Simulation summary

Compound; System; Functional; Ionisation energy [eV]
monoclinic ZnWO4; (0 0 1) slab, slab thickness = 9.9 Å; GGA-PBEsol; 7.81